DFT results

Crystal  Case  Functional  Remark  Vacuum level shift relative to the unmodified surface, referenced to the electrostatic potential deep in the slab [eV]
Ge(111), each top Ge atom capped by one H, after adsorption of 1.6 HCl nm⁻²  1.25 nm² cell  rev-vdW-DF2//r2SCAN+rVV10  a rebuilt layer, which a real surface needn't reach; r2SCAN+rVV10 missed its lab check on level shifts  0.70